Simulation summary

An O atom (bonded to 3 In and 1 Ga; 3.16 Å from the defect) at interstitial H (charge +1; as a hydroxyl; nearest metals Ga at 2.5 Å, Ga at 2.6 Å, In at 2.6 Å, Ga at 2.9 Å and Zn at 3.1 Å) in non-crystalline InGaZnO4 was studied in r2SCAN (remark: not checked against measurements; a learned potential made the glass; without the cell's charged background, about 0.2 eV higher per unit of positive charge; with the core hole its sign may differ), where its initial-state O 1s core-level shift (CLS) from the mean O binding energy in the defect-free film equals 0.08 eV and its initial-state chemical shift of the O 1s XPS binding energy from the same atom's defect-free value equals 0.15 eV.